Computed values

r2SCAN predicts that neutral antisite Se on the Ga sublattice (next to 1 Al, 2 S and 1 Se) in a sheet of Ga5AlSe3S3 (supercell size: 36 atoms) has a calculated widest gap near the Fermi level of 1.694 eV and a calculated gap between filled and empty levels of 0.231 eV.